DFT results

compound & symmetry & functional & result \\
\hline
KCrGeS3 & P21/m & r²SCAN & J_s 0.26 T \\
Co₂Ir & No. 62 & r²SCAN & J_s 1.51 T; spin polarization at the Fermi level -55 % \\
Cs₂Rb₃F₆ & No. 12 & r²SCAN & J_s 0.040 T; spin polarization at the Fermi level -100 % \\
CsK₂YbCr₂O₈ & No. 8 & r2SCAN+U & J_s 0.050 T; spin polarization at the Fermi level 100 % \\
MgNiTiO(PO₄)₂ & No. 62 & r2SCAN+U & J_s 0.14 T \\
NiV₂F₁₂ & No. 2 & r2SCAN+U+rVV10 & J_s 0.13 T \\
Tl2PaWO6 & Fm-3m & r²SCAN & J_s 0.079 T; spin polarization at the Fermi level 100 % \\
Sr6ZnBi2 & P-62m & r2SCAN+rVV10 & J_s 0.018 T; spin polarization at the Fermi level 76 % \\
HfCo₄Ga & No. 216 & r²SCAN & J_s 0.93 T; spin polarization at the Fermi level -29 % \\
CsNaPuCl₆ & No. 163 & r2SCAN+U & J_s 0.14 T \\
Sr₂HfNbO₆ & No. 225 & r²SCAN & J_s 0.023 T; spin polarization at the Fermi level 8 % \\
Ba₆RhZn₂ & No. 14 & r²SCAN & J_s 0.009 T; spin polarization at the Fermi level -9 % \\
Tl2PbNpCl8 & P2/m & r2SCAN+rVV10 & J_s 0.093 T \\
Ca₆Rh₂Ag & No. 71 & r²SCAN & J_s 0.024 T; spin polarization at the Fermi level 8 % \\
Li₃CrO₄ & No. 7 & r2SCAN+U & J_s 0.14 T \\
Ni9S10 & P-1 & r²SCAN & J_s 0.022 T; spin polarization at the Fermi level 39 % \\
Ba2MnNpS6 & C2/m & r²SCAN & J_s 0.28 T \\
FeGaRuO₆ & No. 163 & r2SCAN+U & J_s 0.38 T; spin polarization at the Fermi level -100 % \\
NiPd & Pmma & r²SCAN & J_s 0.56 T; spin polarization at the Fermi level -70 % \\
Li2AcPuF8 & I-4 & r²SCAN & J_s 0.35 T \\
Co₆NiRh & No. 38 & r²SCAN & J_s 1.71 T; spin polarization at the Fermi level -65 % \\
MnPd₂O₆ & No. 162 & r2SCAN+rVV10 & J_s 0.35 T \\
NaMg₂VF₈ & No. 65 & r2SCAN+U & J_s 0.17 T \\
Mn2VO3(PO4) & Cm & r2SCAN+U & J_s 0.88 T \\